First-principles data

When Hf2BiSb3 in Fmm2, orthorhombic is calculated with MS1 (remark: doubtful: it includes the strain energy of another functional's geometry), the energy of formation is -0.38 eV/atom.

We ran PET-OMat-S (machine-learned potential) on L21 CrNi2Al and found that its energy of formation is -0.25 eV/atom.

We ran MACE-MPA-0 (machine-learned potential) on Ti2W3Ni in C2, monoclinic (remark: doubtful) and found that its energy of formation is 0.08 eV/atom.

When Ti2PdAuGa4 in Amm2, orthorhombic is calculated with r2SCAN, the energy of formation is -0.42 eV/atom.

When Pb2AlTaO6 in R-3, rhombohedral is calculated with mBEEF (remark: doubtful: it includes the strain energy of another functional's geometry), the energy of formation is -2.40 eV/atom.

We ran rVV10 on Mo2CrS2Se4 in P3m1 (remark: not the ground state; doubtful) and found that its energy of formation is -0.60 eV/atom.

When LuSc5Se4Te4 in P-1, triclinic is calculated with MACE-MPA-0 (machine-learned potential), the energy of formation is -1.51 eV/atom.

When Zn2Sc3AlO8 in R-3m, rhombohedral is calculated with r2SCAN, the energy of formation is -3.11 eV/atom.

When LaLi3Al2 in P6/mmm, hexagonal is calculated with MS-PBEl, the energy of formation is -0.11 eV/atom.

We ran PBEsol on BeCuSn2As4 in I-4, tetragonal and found that its energy of formation is -0.05 eV/atom.

When CsRbHg2SbP in P-3m1, trigonal is calculated with PBEsol, the energy of formation is -0.30 eV/atom.

When HIrS2 in Pmn21, orthorhombic is calculated with r2SCAN+rVV10 (remark: doubtful: it includes the strain energy of another functional's geometry), the energy of formation is -0.41 eV/atom.

We ran PBEsol on manganese distannide (MnSn2) in P4/mmm, tetragonal (remark: not the ground state) and found that its energy of formation is 0.16 eV/atom. Experiment gives MnSn2 (tetragonal, I4/mcm) a formation enthalpy of -27.4 kJ/mol (298 K).

When HfTiAsSb in P3m1 (P3m1 order with 12% unlike pairs) is calculated with PET-OMAD-S (machine-learned potential), the energy of formation is -0.74 eV/atom.

We ran PET-OMat-S (machine-learned potential) on KNaMnH6 in P4/nmm, tetragonal and found that its energy of formation is -0.09 eV/atom.

We ran MS0 on C10H8N2Se2 in P21/c (remark: doubtful: it includes the strain energy of another functional's geometry) and found that its energy of formation is 0.00 eV/atom.